First-principles data

formula; space group; theory; computed widest gap near the Fermi level [eV]; computed gap between filled and empty levels [eV]
InAlS3; P63/mmc; HSE03; 2.182; 2.182